First-principles data

C3Mo4 in R3m, neutral molybdenum-site vacancy (site 1 of 4), 28-atom supercell, Mo-rich conditions
functional: r²SCAN+SOC
remark: doubtful: it includes the strain energy of another functional's geometry
formation energy: 2.50 eV

Br3LiSn, neutral tin-site vacancy in a sheet, 20-atom host supercell, chemical potentials taken from the elemental phases
functional: DFT-PBEsol
formation energy: 2.08 eV

Fe7Ni2Pt3 in P2/m, neutral nickel-site vacancy, 24-atom host supercell, chemical potentials taken from the elemental phases
functional: DFT-HSE06
remark: doubtful: it includes the strain energy of another functional's geometry
formation energy: 1.56 eV

Ag3Ga2Sr in P-1, neutral interstitial carbon atom, 24-atom host supercell, chemical potentials taken from the elemental phases
functional: DFT-HSE06
remark: doubtful: it includes the strain energy of another functional's geometry
formation energy: 3.09 eV

OSc6 in P-31m, neutral scandium-site vacancy, 28-atom supercell, Sc-rich conditions
functional: PET-OMat-S (machine-learned potential)
formation energy: 1.91 eV

CrIrO8Sc2 in Cmmm, neutral iridium-on-scandium antisite defect, 24-atom host supercell, chemical potentials taken from the elemental phases
functional: LAK
remark: doubtful: it includes the strain energy of another functional's geometry
formation energy: 5.81 eV

GeSi in P-1, neutral silicon-site vacancy (next to 3 Ge and 1 Si), 32-atom supercell, Si-rich conditions
functional: optB88-vdW
remark: doubtful: it includes the strain energy of another functional's geometry
formation energy: 2.62 eV

AuPd9Sn2 in P4/mmm, neutral gold-on-tin antisite defect, 24-atom host supercell, chemical potentials taken from the elemental phases
functional: rVV10
remark: doubtful: it includes the strain energy of another functional's geometry
formation energy: 1.33 eV

Al4BaSe7 in Pc, neutral aluminum-site vacancy (site 1 of 4), 24-atom host supercell, chemical potentials taken from the elemental phases
functional: DFT-PBEsol
formation energy: 3.56 eV

CaS8SrY4 in R3m, neutral sulfur self-interstitial, 28-atom host supercell, chemical potentials taken from the elemental phases
functional: DFT-r2SCAN
formation energy: 0.48 eV

Cu2O4Zn in C2/c, neutral zinc-on-copper antisite defect, 28-atom host supercell, chemical potentials taken from the elemental phases
functional: PET-OMat-S (machine-learned potential)
formation energy: -0.28 eV

NTi3 in R-3c, neutral titanium-site vacancy, 32-atom supercell, Ti-rich conditions
functional: DFT-HSE06
remark: doubtful: it includes the strain energy of another functional's geometry
formation energy: 3.86 eV